Computed values

An In atom (bonded to 5 O; 3.93 Å from the defect) at an O vacancy (charge +2; the missing O was bonded to 1 In and 2 Ga; nearest metals Ga at 2.1 Å, In at 2.1 Å, Ga at 2.2 Å, Ga at 2.6 Å and Ga at 3.4 Å) in amorphous In-Ga-O with In:Ga = 1:2 was studied in r²SCAN (remark: not checked against measurements; a learned potential made the glass; includes a lasting rearrangement of the glass; without the cell's charged background, about 0.2 eV higher per unit of positive charge; with the core hole its sign may differ), where its initial-state indium 1s core-electron binding energy minus its mean value in the film without defects equals 0.50 eV and its change in the atom's initial-state In 1s binding energy on introducing the defect equals 0.17 eV.

Within r²SCAN, an In atom (bonded to 6 O; 2.60 Å from the defect) at interstitial H (charge +1; as a hydroxyl; nearest metals Zn at 2.3 Å, Zn at 2.6 Å, In at 2.6 Å, In at 2.6 Å and Ga at 2.8 Å) in amorphous In-Ga-Zn-O (In:Ga:Zn = 5:1:3) (remark: not checked against measurements; a learned potential made the glass; without the cell's charged background, about 0.2 eV higher per unit of positive charge; with the core hole its sign may differ) is found to have an initial-state indium 1s core-electron binding energy minus its mean value in the film without defects of -0.29 eV and a change in the atom's initial-state In 1s binding energy on introducing the defect of -0.12 eV.

Within r²SCAN, an In atom (neighbours O at 2.03, 2.19, 2.24, 2.26, 2.29 and 2.30 Å; nearest metal Zn at 3.21 Å; 2.68 Å from the defect) at interstitial H (charge +1; as a hydroxyl; nearest metals Ga at 2.5 Å, Ga at 2.6 Å, In at 2.6 Å, In at 2.7 Å and In at 2.7 Å) in InGaZnO4 (amorphous, quench rate = 3 K/ps) (remark: not checked against measurements; a learned potential made the glass; without the cell's charged background, about 0.2 eV higher per unit of positive charge; with the core hole its sign may differ) is found to have an initial-state indium 1s core-electron binding energy minus its mean value in the film without defects of 0.28 eV and a change in the atom's initial-state In 1s binding energy on introducing the defect of 0.30 eV.

Within r²SCAN, an In atom (bonded to 6 O; 3.90 Å from the defect) at an O vacancy (charge +2; the missing O was bonded to 4 In and 1 Zn; nearest metals Zn at 2.2 Å, In at 2.5 Å, In at 2.6 Å, In at 2.7 Å and In at 2.8 Å) in amorphous In-Zn-O with In:Zn = 5:1 (remark: not checked against measurements; a learned potential made the glass; without the cell's charged background, about 0.2 eV higher per unit of positive charge; with the core hole its sign may differ) is found to have an initial-state indium 1s core-electron binding energy minus its mean value in the film without defects of 0.34 eV and a change in the atom's initial-state In 1s binding energy on introducing the defect of 0.20 eV.

An In atom (bonded to 6 O; 3.91 Å from the defect) at an O vacancy (charge 0; the missing O was bonded to 2 In and 1 Zn; nearest metals In at 1.7 Å, Zn at 1.7 Å, In at 1.8 Å, Zn at 3.4 Å and Zn at 3.5 Å) in amorphous In-Zn-O with In:Zn = 1:1 was studied in r²SCAN (remark: not checked against measurements; a learned potential made the glass; with the core hole its sign may differ), where its initial-state indium 1s core-electron binding energy minus its mean value in the film without defects equals -0.31 eV and its change in the atom's initial-state In 1s binding energy on introducing the defect equals -0.10 eV.

Within r²SCAN, an In atom (neighbours O at 2.11, 2.12, 2.15 and 2.19 Å; H at 1.80 Å; nearest metal Zn at 3.00 Å; 1.8 Å from the defect) at interstitial H (charge -1; as H on metal; nearest metals In at 1.8 Å, Zn at 2.0 Å, In at 2.8 Å, Ga at 2.9 Å and Zn at 3.2 Å) in amorphous In-Ga-Zn oxide (In:Ga:Zn = 1:3:2) (remark: not checked against measurements; a learned potential made the glass; usually not the lowest form at this charge; without the cell's charged background, about 0.2 eV higher per unit of positive charge; with the core hole its sign may differ) is found to have an initial-state indium 1s core-electron binding energy minus its mean value in the film without defects of -0.10 eV and a change in the atom's initial-state In 1s binding energy on introducing the defect of -0.50 eV.

An In atom (bonded to 5 O; to 6 O without the defect; 2.10 Å from the defect) at an O vacancy (charge 0; the missing O was bonded to 3 In; nearest metals In at 1.8 Å, In at 1.8 Å, In at 2.1 Å, Ga at 3.6 Å and Zn at 3.7 Å) in amorphous In-Ga-Zn-O (In:Ga:Zn = 3:1:2) was studied in r²SCAN (remark: not checked against measurements; a learned potential made the glass; with the core hole its sign may differ), where its initial-state indium 1s core-electron binding energy minus its mean value in the film without defects equals 0.59 eV and its change in the atom's initial-state In 1s binding energy on introducing the defect equals 0.54 eV.

An In atom (bonded to 5 O; 2.23 Å from the defect) at an O vacancy (charge 0; the missing O was bonded to 4 In; nearest metals In at 1.6 Å, In at 1.8 Å, In at 2.2 Å, In at 2.5 Å and In at 3.6 Å) in amorphous In2O3 was studied in r²SCAN (remark: not checked against measurements; a learned potential made the glass; with the core hole its sign may differ), where its initial-state indium 1s core-electron binding energy minus its mean value in the film without defects equals -0.10 eV and its change in the atom's initial-state In 1s binding energy on introducing the defect equals 0.10 eV.

An In atom (bonded to 5 O; 3.75 Å from the defect) at an O vacancy (charge +2; the missing O was bonded to 1 In and 3 Zn; nearest metals Zn at 2.2 Å, Zn at 2.6 Å, In at 2.7 Å, Zn at 2.7 Å and Zn at 3.3 Å) in amorphous In-Ga-Zn oxide (In:Ga:Zn = 3:1:1) was studied in r²SCAN (remark: not checked against measurements; a learned potential made the glass; without the cell's charged background, about 0.2 eV higher per unit of positive charge; with the core hole its sign may differ), where its initial-state indium 1s core-electron binding energy minus its mean value in the film without defects equals 0.06 eV and its change in the atom's initial-state In 1s binding energy on introducing the defect equals -0.11 eV.

An In atom (bonded to 5 O and 1 H; to 6 O without the defect; 2.08 Å from the defect) at an O vacancy holding two H (charge 0; as two H on metals; the missing O was bonded to 3 In; nearest metals In at 2.0 Å, In at 2.4 Å, In at 2.5 Å, In at 2.6 Å and In at 3.1 Å) in amorphous In-Ga-Zn-O (In:Ga:Zn = 5:1:6) was studied in r²SCAN (remark: not checked against measurements; a learned potential made the glass; includes a lasting rearrangement of the glass; with the core hole its sign may differ), where its initial-state indium 1s core-electron binding energy minus its mean value in the film without defects equals 0.01 eV and its change in the atom's initial-state In 1s binding energy on introducing the defect equals 0.30 eV.

Within r²SCAN, an In atom (bonded to 6 O; to 5 O without the defect; 3.82 Å from the defect) at an O vacancy (charge 0; the missing O was bonded to 1 Ga and 3 Zn; nearest metals Zn at 1.4 Å, Zn at 1.6 Å, Zn at 2.0 Å, Ga at 2.5 Å and Zn at 2.9 Å) in amorphous In-Ga-Zn oxide (In:Ga:Zn = 1:3:6) (remark: not checked against measurements; a learned potential made the glass; with the core hole its sign may differ) is found to have an initial-state indium 1s core-electron binding energy minus its mean value in the film without defects of -0.44 eV and a change in the atom's initial-state In 1s binding energy on introducing the defect of -0.14 eV.

Within r²SCAN, an In atom (bonded to 6 O; 2.66 Å from the defect) at interstitial H (charge +1; as a hydroxyl; nearest metals In at 2.7 Å, In at 2.7 Å, Ga at 2.8 Å, In at 2.8 Å and In at 2.9 Å) in amorphous In-Ga-O with In:Ga = 1:1 (remark: not checked against measurements; a learned potential made the glass; includes a lasting rearrangement of the glass; without the cell's charged background, about 0.2 eV higher per unit of positive charge; with the core hole its sign may differ) is found to have an initial-state indium 1s core-electron binding energy minus its mean value in the film without defects of -0.17 eV and a change in the atom's initial-state In 1s binding energy on introducing the defect of 0.34 eV.